| Compound | Symmetry | System | Functional | net Bader charge on Te in the ground state [e] | Bader charge difference Δq of Te (defective minus pristine crystal) [e] |
|---|---|---|---|---|---|
| zinc-blende CdTe | F-43m, cubic | Bi_Cd defect, charge +1, atom: Te with 3 Cd at 2.88 Å and 1 Bi at 3.02 Å, 3.0 Å from the defect | DFT-r2SCAN | -0.57 | 0.03 |